Simulation summary

optB88-vdW//rev-vdW-DF2 predicts that adsorbed HCOOH on Rh(111) (cyclopentadienyl precoverage 1.9 nm⁻²) (1.57 nm² cell) (remark: the same calculation in rev-vdW-DF2 missed its lab check on clean surfaces; an adsorbed state may be short-lived; the clean surface's cell may differ in width) has a change in adsorption energy from the clean surface (positive if weaker) of 0.05 eV. optB88-vdW//rev-vdW-DF2 gives SiH3 on Ni/Si-terminated NiSi(111) with preadsorbed acac (1.9 nm⁻²) (1.54 nm² cell, acac: acetylacetonate) (remark: the same calculation in rev-vdW-DF2 missed its lab check on clean surfaces; the clean surface's cell may differ in width) a change in adsorption energy from the clean surface (positive if weaker) of 0.10 eV. r2SCAN+rVV10//rev-vdW-DF2 gives SiH2I2 adsorbed on Si-terminated PtSi(011) (axes b < a < c) precovered with 3.8 CH2CHCH2 per nm² (1.58 nm² cell) (remark: the same calculation in rev-vdW-DF2 missed its lab check on clean surfaces; it binds differently on the clean surface) a change in adsorption energy from the clean surface (positive if weaker) of 0.07 eV. rev-vdW-DF2 predicts that CO2(ads) on Si-terminated t-MoSi2(112) (O precoverage = 12.1 nm⁻²) (1.24 nm² cell) (remark: this method missed its lab check on clean surfaces; the surface itself rearranges; the layer has a lower arrangement that the search missed; may include a further rebuilding of the surface; it binds differently on the clean surface) has a change in adsorption energy from the clean surface (positive if weaker) of 0.54 eV. optB88-vdW//rev-vdW-DF2 gives a chemisorbed H atom on acac-modified Ru(10-15) (ligand density 1.8 nm⁻²) (1.69 nm² cell, acac: acetylacetonate) (remark: the same calculation in rev-vdW-DF2 missed its lab check on clean surfaces; the clean surface's cell may differ in width) a change in adsorption energy from the clean surface (positive if weaker) of 0.05 eV. r2SCAN+rVV10//rev-vdW-DF2 gives cyclo[CCHCHCHCH] adsorbed on Si-terminated C54-TiSi2(111) precovered with 2.2 Ti(Cp) per nm² (1.82 nm² cell) (remark: the same calculation in rev-vdW-DF2 missed its lab check on clean surfaces; the surface itself rearranges; the clean surface's cell may differ in width) a change in adsorption energy from the clean surface (positive if weaker) of 0.72 eV. RPBE//rev-vdW-DF2 gives adsorbed CH3O on Mo(110) (cyclopentadienyl precoverage 2.3 nm⁻²) (1.75 nm² cell) (remark: the same calculation in rev-vdW-DF2 missed its lab check on clean surfaces; the clean surface's cell may differ in width) a change in adsorption energy from the clean surface (positive if weaker) of 0.38 eV. r2SCAN+rVV10//rev-vdW-DF2 predicts that AlH(CH3) adsorbed on Al-terminated θ-CuAl2(001) precovered with 2.2 hfac per nm² (1.83 nm² cell, hfac: hexafluoroacetylacetonate) (remark: the same calculation in rev-vdW-DF2 missed its lab check on clean surfaces; the layer rearranges into a lower form than its reference; the search may have missed a lower arrangement of the layer; the clean surface's cell may differ in width) has a change in adsorption energy from the clean surface (positive if weaker) of -0.22 eV. optB88-vdW//rev-vdW-DF2 predicts that NH3 adsorbed on Ir(111) precovered with 1.9 acac per nm² (1.61 nm² cell, acac: acetylacetonate) (remark: the same calculation in rev-vdW-DF2 missed its lab check on clean surfaces; the clean surface's cell may differ in width) has a change in adsorption energy from the clean surface (positive if weaker) of -0.12 eV. rev-vdW-DF2 gives AlH(CH3)2F adsorbed on F-precovered (13.0 nm⁻²) Al-terminated RuAl(100) (1.07 nm² cell) (remark: this method missed its lab check on clean surfaces; the surface itself rearranges; the layer rearranges into a higher form than its reference, and a lower one may exist; it binds differently on the clean surface) a change in adsorption energy from the clean surface (positive if weaker) of 2.08 eV. rev-vdW-DF2 predicts that AlI3(ads) on (Al,Ir)-terminated IrAl(110) with Cl preadsorbed at 7.8 nm⁻² (1.02 nm² cell) (remark: this method missed its lab check on clean surfaces; the layer rearranges into a higher form than its reference, and a lower one may exist; it may split as it lands; it binds differently on the clean surface) has a change in adsorption energy from the clean surface (positive if weaker) of 2.54 eV. r2SCAN+rVV10//rev-vdW-DF2 predicts that Al(C2H5)3 adsorbed on Al/Ni-terminated NiAl(110) precovered with 6.4 Cl per nm² (0.94 nm² cell) (remark: the same calculation in rev-vdW-DF2 missed its lab check on clean surfaces; the layer rearranges into a higher form than its reference, and a lower one may exist; it may split as it lands; the search may have missed a lower arrangement of the layer; it binds differently on the clean surface) has a change in adsorption energy from the clean surface (positive if weaker) of 0.52 eV. rev-vdW-DF2 predicts that Si2H6 adsorbed on Si-terminated NbSi2(10-12) precovered with 5.2 I per nm² (1.53 nm² cell) (remark: this method missed its lab check on clean surfaces; the surface itself rearranges; an adsorbed state may be short-lived; it may split as it lands; it binds differently on the clean surface) has a change in adsorption energy from the clean surface (positive if weaker) of 0.54 eV. optB88-vdW//rev-vdW-DF2 gives CH3-precovered (7.5 nm⁻²), Al-terminated Al3Ta(110) with adsorbed Ta(CH3O)5 (1.86 nm² cell) (remark: the same calculation in rev-vdW-DF2 missed its lab check on clean surfaces; an adsorbed state may be short-lived; it binds differently on the clean surface) a change in adsorption energy from the clean surface (positive if weaker) of 2.70 eV.